Q: What does r2SCAN shifted to the HSE06 gap give for tetragonal Fr$_{2}$AmF$_{8}$ (I4/mmm, tetragonal)?
A: The refractive index at 589 nm (across c) is 1.72 and the refractive index at 589 nm (along c) is 1.76.

Task: estimate the r2SCAN shifted to the HSE06 gap result for Ba2LaInO5 (Cmc21).
Answer: refractive index at 589 nm (along a) 2.05, refractive index at 589 nm (along b) 2.04 and refractive index at 589 nm (along c) 1.99

Q: What does r2SCAN shifted to the HSE06 gap give for orthorhombic RbNa$_{2}$PdO$_{2}$ (Pnnm, orthorhombic)?
A: The refractive index at 589 nm (along a) is 2.06, the refractive index at 589 nm (along b) is 1.99 and the refractive index at 589 nm (along c) is 1.96.

In experiments on BaWO4 (tetragonal, I41/a), the refractive index is 1.8405 (single crystal, at 589 nm, along c, 298 K) and the refractive index is 1.8426 (single crystal, at 589 nm, in the basal plane, 298 K).
Q: What does r2SCAN shifted to the HSE06 gap give for BaWO4 (P21/c)?
A: The refractive index at 589 nm (along c) is 2.05, the refractive index at 589 nm (perpendicular to the bc plane) is 2.08 and the refractive index at 589 nm (along b) is 2.12.

Task: estimate the r2SCAN+rVV10 shifted to the HSE06 gap result for monoclinic C$_{13}$H$_{9}$NO$_{2}$ (P2$_{1}$, monoclinic).
Answer: refractive index at 589 nm (along b) 1.68, refractive index at 589 nm (at 13° from a) 1.95 and refractive index at 589 nm (at 12° from c) 2.42

Q: What does r2SCAN+rVV10 shifted to the HSE06 gap give for tetragonal LiTlS (P4/nmm, tetragonal)?
A: The refractive index at 589 nm (across c) is 3.08 and the refractive index at 589 nm (along c) is 2.95.

Task: estimate the r2SCAN+rVV10 shifted to the HSE06 gap result for monoclinic Zn(H$_{2}$PO$_{4}$)$_{2}$·2H$_{2}$O (P2$_{1}$/c, monoclinic).
Answer: refractive index at 589 nm (perpendicular to the bc plane) 1.55, refractive index at 589 nm (along b) 1.58 and refractive index at 589 nm (along c) 1.60

Task: estimate the r2SCAN+rVV10 shifted to the HSE06 gap result for rhombohedral NpHICl (R3m, rhombohedral).
Answer: refractive index at 589 nm (across c) 2.21 and refractive index at 589 nm (along c) 2.12

Task: estimate the r2SCAN+rVV10 shifted to the HSE06 gap result for orthorhombic Al$_{2}$Te$_{2}$Se (Imm2, orthorhombic).
Answer: refractive index at 589 nm (along a) 2.74, refractive index at 589 nm (along b) 2.74 and refractive index at 589 nm (along c) 2.73

Task: estimate the r2SCAN+U shifted to the HSE06 gap result for monoclinic BaMnFeF$_{7}$ (C2/c, monoclinic).
Answer: refractive index at 589 nm (at 29° from a) 1.60, refractive index at 589 nm (at 28° from c) 1.64 and refractive index at 589 nm (along b) 1.65

Q: What does r2SCAN+rVV10 shifted to the HSE06 gap give for tetragonal Li$_{2}$BaCl$_{4}$ (I$\bar{4}$2d, tetragonal)?
A: The refractive index at 589 nm (across c) is 1.69 and the refractive index at 589 nm (along c) is 1.68.

Task: estimate the r2SCAN shifted to the HSE06 gap result for monoclinic KNaCuP (P2$_{1}$/m, monoclinic).
Answer: refractive index at 589 nm (at 30° from a) 2.48, refractive index at 589 nm (at 45° from c) 2.91 and refractive index at 589 nm (along b) 4.58